Task: estimate the PBEsol result for the (100) PdNi3 surface (space group No. 59) (4.1 Å thick layer).
Answer: work function 5.16 eV

Q: What does HSE06@PBE give for the (100) InAl2P3 surface (space group No. 119) (4.0 Å thick layer)?
A: The theoretical band gap is 2.61 eV.

Q: What does PBEsol give for the (0001) Mn3Sn surface (space group No. 194) (8.5 Å thick layer)?
A: The net magnetic moment is 1.61 μB per atom.

Task: estimate the PBE result for B1 RbI.
Answer: lattice constant a 7.492 Å
As measured, it has a = 7.34 Å.

Task: estimate the PBE+U result for spinel MnFe2O4 (space group No. 227) (remark: not the ground state).
Answer: density of states within about 0.4 eV of the Fermi level 0.301 states/eV per atom, spin polarisation near the Fermi level 6.63 % and largest spin moment on one atom 4.465 μB
In experiments on it, the ordered moment is 4.6 μB (spinel, powder, for Mn, 4.2 K, mean over tetrahedral A site, about 81% Mn, rest Fe, neutron diffraction).

Q: What does PBE+D3(BJ) give for a sheet of SnMoS4 (space group Cm) (2 layers)?
A: The density of states within about 0.2 eV of the Fermi level is 0.337 states/eV per atom.

Task: estimate the PBE result for Ta3Pb (space group No. 223) (remark: doubtful).
Answer: density of states within about 0.4 eV of the Fermi level 0.910 states/eV per atom

Q: What does PBE give for YAl3O6 (space group No. 12)?
A: The lattice constant a is 10.80 Å, the lattice constant b is 3.291 Å and the lattice constant c is 6.942 Å.

Task: estimate the PBE result for Sr2NF (space group No. 166) (remark: without LO-TO splitting).
Answer: highest zone-center phonon frequency 413 cm⁻¹

Task: estimate the r2SCAN result for ThGaSi (space group No. 119).
Answer: lattice constant a 4.230 Å, lattice constant c 14.34 Å, density 8.537 g/cm³, mean distance to the nearest neighbour 2.658 Å and shortest distance between two atoms 2.362 Å

Task: estimate the PBE result for Mn2NiAu (space group P4/mmm).
Answer: lattice constant a 2.922 Å, lattice constant c 6.788 Å, density 10.47 g/cm³, mean distance to the nearest neighbour 2.613 Å and shortest distance between two atoms 2.548 Å

Task: estimate the PBEsol+D3 result for Zn4SO3 (space group No. 215).
Answer: volume 13.3 Å³ per atom

Task: estimate the r2SCAN result for a neutral C-on-Si antisite in 3C-SiC (space group F-43m) (54-atom cell).
Answer: mean outward shift of the defect site's first shell of neighbours -0.183 Å and largest shift of a host atom 0.183 Å

Task: estimate the PBE result for In5AsSb4 (space group No. 119).
Answer: lowest optical phonon at the zone centre (negative if imaginary) 35.20 cm⁻¹

Q: What does r2SCAN+D3(BJ) give for Ga substituting for Sn in 1T-SnSe2 (space group P-3m1) (1 in 9) (remark: doubtful: it includes the strain energy of another functional's geometry)?
A: The substitution energy is 0.89 eV.

Q: What does PBEsol give for a neutral Nb vacancy defect (VNb) in TaNbN2 (space group No. 44) (supercell size: 36 atoms, reference: pure elements)?
A: The formation energy is 4.03 eV.

Q: What does PBE+D3(BJ) give for a 2D sheet of InGaS2 (space group No. 160) (1L)?
A: The cleavage energy is 0.29 J/m².

Q: What does PET-MAD-S 1.6+D3(BJ) (machine-learned potential) give for a sheet of HfZrSe4 (space group C2/m) (1 layer)?
A: The formation energy is -1.48 eV per atom.

Task: estimate the PET-MAD-S 1.6+D3(BJ) (machine-learned potential) result for InGaP2 (space group No. 156).
Answer: volume 22.6 Å³ per atom

Q: What does PBEsol give for MgZnCd2O4 (space group No. 38)?
A: The mean electron effective mass is 0.14 electron masses.

Task: estimate the TPSS result for Ga incorporated on the Cd sublattice (GaCd) in SnCdSe2 (space group No. 123) (site fraction 1/8).
Answer: density of states within about 0.4 eV of the Fermi level 0.192 states/eV per atom

Task: estimate the MACE-MPA-0+D3(BJ) (machine-learned potential) result for ScInN2 (space group Pmmn).
Answer: volume 11.9 Å³ per atom

Task: estimate the r2SCAN result for Zn2SnSiO6 (space group R3).
Answer: mean electron effective mass 0.27 electron masses

Q: What does PBE give for Li2AuF5 (space group No. 63)?
A: The highest zone-centre vibration of the computed cell is 646.3 cm⁻¹.